Simulation summary

wurtzite gallium mononitride, Mn_Ga-In_Ga, charge 0, spin 2, about Cs symmetry, nucleus: Ga with 4 N at 1.92 to 1.96 Å, 3.22 Å from the atom with the most spin, mean of 2 alike / r2SCAN on HSE06 geometries (remark: the isotropic part lacks core polarization; in a test radical the isotropic part was over 25% off the all-electron value) / A_iso(⁶⁹Ga) 17.7 MHz / b(⁶⁹Ga) (axial hf term, A∥ = a + 2b) 1.07 MHz